Calculated properties

wurtzite GaN, germanium-nitrogen pair (Ge(Ga)–N(i)), charge +1, spin 1/2, about C1 symmetry
functional: HSE06
summed spin population Σρ(Ga): 0.04 electrons
summed spin population Σρ(Ge): 0.02 electrons
summed spin population Σρ(N): 0.94 electrons